Computed values

Li$_3$H$_2$ (space group R$\bar{3}$m)
functional: r²SCAN, from the optical spectrum
ħω_p (Drude): 3.71 eV

AgBiS$_2$ (space group C2/c)
functional: r²SCAN
remark: without LO-TO splitting
ω$_{max}$(Γ): 274 1/cm

LiThTeF$_3$ (space group P$\bar{6}$m2), start: r²SCAN
functional: G₀W₀@r²SCAN
minimum direct G0W0 band gap (r2SCAN starting point): 1.43 eV
G₀W₀/r²SCAN gap difference E$_g$(direct) − E$_g$(fundamental): 0.39 eV

MoSeS (space group P$\bar{3}$m1)
functional: HSE06+D3
magnetic moment per atom: 0.00 μ_B/atom

LiSCN (space group C2/m)
functional: r²SCAN+rVV10
ΔE$_f$: -0.43 eV per atom

KVW$_3$O$_{12}$ (space group R3)
functional: HSE06
theoretical lowest direct bandgap: 4.29 eV

Na$_3$Bi$_4$Sb (space group P4/mmm)
functional: r²SCAN+rVV10
magnetic moment per atom: 0.00 μ_B/atom

Ca$_3$Zn$_2$As$_2$H$_4$ (space group I4/mmm)
functional: derived from G₀W₀@r²SCAN (with r²SCAN's spin-orbit coupling added)
theoretical absolute difference between the G0W0+SOC band gap and 0.95 eV: 0.76 eV

RaSr (space group Pm$\bar{3}$m)
functional: linear response in PBEsol
electron-phonon coupling constant λ: 0.24

Th$_4$Sb$_3$ (space group I$\bar{4}$3d)
functional: r²SCAN
volume: 30.9 Å³/atom

Ba$_8$Pt$_3$As (space group P$\bar{3}$m1), wavelength: 633, thickness: 200
functional: PBEsol, from the optical spectrum
ħω_p (Drude): 1.56 eV

SrAlSiH (space group P$\bar{3}$m1)
functional: DD-r²SCANH with spin-orbit coupling
lowest direct band-to-band transition energy minus band gap in DD-r2SCANH: 0.13 eV